First-principles data

transition-state theory on HSE06-D3(BJ)//r²SCAN+rVV10 gives the reaction O-Sn(tBu)(NMe2)2* + NH3 → O-Sn(tBu)(NH2)(NMe2)* + HNMe2 (co-reactant's ligand exchange; following O-H* + Sn(tBu)(NMe2)3 → O-Sn(tBu)(NMe2)2* + HNMe2; the grafted Sn is bonded to one O of the surface) on low-cristobalite SiO2(101) carrying 4.9 single (Q³) SiOH groups per 100 Å² (1.63 nm² surface cell) (remark: r2SCAN+rVV10 missed its lab check on barriers; a lower path may exist) a log10 of the pseudo-first-order rate constant (s⁻¹) for reaction of a free site with the gas at 1 Torr and 100 °C of -3.2, a log10 of the pseudo-first-order rate constant (s⁻¹) for reaction of a free site with the gas at 1 Torr and 200 °C of -2.2, a log10 of the pseudo-first-order rate constant (s⁻¹) for reaction of a free site with the gas at 1 Torr and 300 °C of -1.5, a log10 of the pseudo-first-order rate constant (s⁻¹) for reaction of a free site with the gas at 1 Torr and 400 °C of -1.0, a log10 surface reaction rate constant (s⁻¹, from the adsorbed state, 100 °C) of -0.9 and a log10 surface reaction rate constant (s⁻¹, from the adsorbed state, 200 °C) of 1.8.